Q: What does ωB97X-D3(BJ) give for the vapor-phase ligand metathesis of RhCl3 with SiH2I2 giving RhCl2I and SiH2ClI (remark: a ground state's spin is unsure)?
A: The Rh-Cl distance (reacting bond in the first reactant) is 2.16 Å, the Rh-Cl Mayer bond order (reacting bond in the first reactant) is 1.09 and the Hirshfeld charge on the Rh in the first reactant is 0.47 e.